DFT results

| compound | case | method | remark | transition-state energy relative to the separated reactants [eV] | ΔE‡ (from the adsorbed state) [eV] |
|---|---|---|---|---|---|
| amorphous HfO2 surface bearing 6.7 OH groups per nm² | reaction [C4H9S]* + HfCp(OMe)3 → OMe* + [C4H9S]Hf(C5H5)(OMe)2 (HfCp(OMe)3 = (cyclopentadienyl)trimethoxohafnium) at a full inhibitor layer of butanethiol (bound by BuSH + OH* → C4H9S* + H2O; 3.3 per nm²), surface cell area 1.19 nm² | ωB97M-V//r²SCAN+rVV10 | not checked against measurements; from a constrained structure, not a true saddle; one patch of a glass that a learned potential made | -0.82 | 0.02 |